According to DFT-PBEsol, the Sc2Ni2In(1 0 0) surface (P4/mbm) (film thickness 7.1 Å) (remark: doubtful) has a density of states within about 0.2 eV of the Fermi level of 0.738 states/eV per atom.